Computed values

Task: estimate the PBEsol result for the potassium zirconium molybdenum oxide K2ZrMoO6 (P4/mmm).
Answer: density of states within about 0.2 eV of the Fermi level 0.108 states/eV per atom

Task: estimate the PBEsol result for Heusler LiAg2Sn.
Answer: density of states within about 0.2 eV of the Fermi level 0.228 states/eV per atom, mean Fermi velocity 12.15 10⁵ m/s, Drude plasma energy (mean over directions) 7.104 eV and resistivity times mean free path, ρλ (mean over directions) 11.88 10⁻¹⁶ Ω m²

Task: estimate the AM05 result for BaTi2HfO6 (R32).
Answer: density of states within about 0.2 eV of the Fermi level 0.404 states/eV per atom, spin polarisation near the Fermi level 44.25 % and largest spin moment on one atom 0.675 μB

Task: estimate the optB86b-vdW result for intermetallic Fe3Co2Mn (P-3m1).
Answer: density of states within about 0.2 eV of the Fermi level 1.042 states/eV per atom, spin polarisation near the Fermi level 26.04 % and largest spin moment on one atom 2.543 μB